{"compound": "Sn2Ga3PtY3", "space_group": "No. 157", "system": "C_i×, 27-atom cell", "method": "r2SCAN", "largest shift of a host atom [Å]": 0.402}
{"compound": "CsICl6", "space_group": "No. 166", "system": "Li_i×, 32-atom cell", "method": "r2SCAN", "remark": "doubtful: the cell's symmetry or starting geometry may have kept it from a lower structure", "largest shift of a host atom [Å]": 0.236}
{"compound": "LiRbTe", "space_group": "No. 129", "system": "O_i×, 48-atom cell", "method": "HSE06", "largest shift of a host atom [Å]": 0.406}
{"compound": "Ru3BiO6", "space_group": "No. 146", "system": "H_i×, 30-atom cell", "method": "r2SCAN", "largest shift of a host atom [Å]": 0.385}